Simulation summary

orthorhombic SnO2 (#70) by r2SCAN -> electron effective mass 0.38 m_e [experimental value: SnO2 (P42/mnm): electron mass = 0.3 m_e (density-of-states)]
monoclinic ordered Ga0.2Sc0.6Al0.2N (#8) by PBEsol -> electron effective mass 0.36 m_e
BiSbO4 (I41/a) by WC -> electron effective mass 0.72 m_e
monoclinic H2InFeO4 (#6) by LDA (remark: doubtful) -> electron effective mass 4.44 m_e
Y2HfGeO7 (Cm), at 2.5 GPa by PBE -> electron effective mass 0.58 m_e
orthorhombic ScAlTa2O8 (#44) by LAK -> electron effective mass 0.99 m_e
tetragonal BaH2GeO4 (#122), pressure: 6 GPa by PBEsol -> electron effective mass 0.43 m_e
La3Sn2N3O4 (Immm) by PBE -> electron effective mass 0.50 m_e
cubic CsRbTeI6 (#216), +4.5% [001] uniaxial strain, lateral dimensions fixed by PBEsol -> electron effective mass 0.26 m_e
rhombohedral ScY2AlO6 (#146) by PBEsol -> electron effective mass 2.01 m_e
half-Heusler LiZnN by PBE -> electron effective mass 0.08 m_e
rhombohedral MgGeO3 (#155), (11-20) biaxial strain, ε = +1.6% by PBE -> electron effective mass 0.28 m_e
cubic ordered ZnTe0.75S0.25 (#215), (001) biaxial strain, ε = -1.6% by PBEsol (remark: doubtful) -> electron effective mass 0.11 m_e
trigonal ZrGeSi2O8 (#156) by r2SCAN+rVV10 -> electron effective mass 0.70 m_e
K3NaCr2O8 (P-3m1), +3% uniaxial strain along [0001], other dimensions held by PBEsol (remark: doubtful) -> electron effective mass 5.01 m_e
YSc3Al3N7 (R3m) by SCAN -> electron effective mass 0.38 m_e
tetragonal ZrOS (#129), (001) biaxial strain, ε = -1.5% by LDA -> electron effective mass 0.38 m_e
Mg2SnTiO6 (P4/mmm) by revTPSS -> electron effective mass 0.28 m_e
Zn2InAl3O8 (R-3m) by LDA -> electron effective mass 0.32 m_e
SnGe2SiO8 (Pmmm) by r2SCAN+rVV10 -> electron effective mass 0.28 m_e
Ge3Si3N8 (R3), +1.5% uniaxial strain along [0001] by RPBE -> electron effective mass 0.33 m_e
orthorhombic ordered Zr0.25Ti0.75O2 (#71) by r2SCAN (remark: doubtful) -> electron effective mass 1.06 m_e
orthorhombic TiGeO4 (#47), uniaxially strained by +1% along [100] by PW91 -> electron effective mass 0.45 m_e
monoclinic ordered In0.5Sc0.25Al0.25N (#6) by PBE -> electron effective mass 0.19 m_e